Simulation summary

an In6Ga2Bi(010) slab (space group C2/m, #12) (7.0 Å film) was studied in LDA, where its density of states within about 0.2 eV of the Fermi energy equals 0.457 states/eV per atom.
Within r2SCAN, a neutral vacant palladium site in Pt5PdAg2 (space group C2/m, #12) (32-atom cell) is found to have a mean outward relaxation of the nearest neighbours around the defect of -0.069 Å and a displacement d_max of the most displaced host atom of 0.080 Å.
Co4NiCu (space group P3m1) was studied in PBEsol, where its total magnetic moment per atom equals 1.2 μB per atom.
Within HSE06, LaScAs2Te2 (space group Pmn21, #31) is found to have an E_f of -1.3 eV atom⁻¹.